formula	symmetry	system	functional	remark	result
Nb4Ru2CoCu	Amm2	-	DFT (r2SCAN)	-	crystallographic density Dx 9.488 g/cm³; average nearest-neighbor distance 2.635 Å; unit-cell edge length a 3.053 Å; unit-cell edge length b 5.958 Å; lattice parameter c 13.40 Å; mean Nb-site bond distance (CN = 14) 2.893 Å
C6H8S4	P1	at p = 4 GPa	r²SCAN+D4	-	harmonic average of the effective mass of holes over crystal directions 2.350 m_0
Mg3Al2P4	C2/c	at 3 GPa	DFT (r2SCAN)	-	strong-absorption edge at α = 10 × 10⁴ cm⁻¹ 3.118 eV; reflectance R at λ = 589 nm 28.25 %; n at 589 nm 3.269; imaginary refractive index (589 nm) 0.003; n at 193 nm 1.713; imaginary refractive index (193 nm) 2.922
LaPdGaSi	Cmcm	-	hybrid DFT (HSE06)	-	computed bandgap 0.00 eV
YN2	Fm-3m	-	DFT (r2SCAN)	-	electronic density of states near the Fermi level (within about 0.2 eV) 1.159 states/eV per atom; mean Fermi speed 3.765 10⁵ m/s
YOs3B2	P6/mmm	-	DFT-PBEsol	-	formation energy per atom -0.33 eV/atom
RbY2TlSe4	P-6m2	-	DFT-PBEsol	without LO-TO splitting	maximum zone-center phonon frequency (no LO-TO splitting) 226 cm-1
AuAlSnSe4	I-4	-	hybrid DFT (HSE06)	-	C13 27.93 GPa; C33 51.27 GPa; C44 22.48 GPa; Poisson's ratio (Hill) 0.280; speed of sound (longitudinal, polycrystalline) 3.103 km s⁻¹; transverse acoustic velocity vT in polycrystalline form 1.716 km s⁻¹
Ni3PdSn3	Cm	-	DFT (LDA)	-	electronic density of states near the Fermi level (within about 0.2 eV) 0.599 states/eV per atom
FeCoPt2Ni2	P-6m2	at p = 6 GPa	DFT (r2SCAN)	-	electronic density of states near the Fermi level (within about 0.2 eV) 0.639 states/eV per atom; near-EF spin polarization -57.33 %; maximum site-projected spin moment 3.193 μB
CaSr2PdO5	Immm	-	PET-MAD-S 1.6 (machine-learned potential)	without LO-TO splitting	maximum zone-center phonon frequency (no LO-TO splitting) 720 cm-1
CsYbBr3	Pm-3m	-	MACE-MPA-0 (machine-learned potential)	-	formation energy per atom -2.19 eV/atom